Within PBEsol, CsLaO2 (R-3m, no. 166) (remark: without LO-TO splitting) is found to have a top zone-centre optical mode of 410 cm^-1.
Within PBEsol, AlIn2N4Y (Pm, no. 6) (remark: doubtful) is found to have an ε(0) of 12.8.
Au2Ga2GeO6 (C2/m, no. 12) (under an applied pressure of 9 GPa) was studied in PBEsol+D3(BJ), where its calculated minimum direct band gap equals 0.441 eV.
Within PBEsol, L12 Cu3Pd (Pm-3m, no. 221) (remark: doubtful) is found to have a mean magnitude of the group velocity on the Fermi surface of 6.159 10⁵ m/s.